First-principles data

Calculations on RbKCu2H4 [F-43m] with GGA-PBEsol (remark: doubtful: the cell and its end members may not have kept one structure) yield an enthalpy of mixing ΔH_mix from the I-42d end members KCuH2 and RbCuH2 of 4.058 meV/atom.